Calculated properties

Within r2SCAN meta-GGA, Co₃Ir₂ (No. 12) is found to have a calculated band gap E_g of 0.00 eV.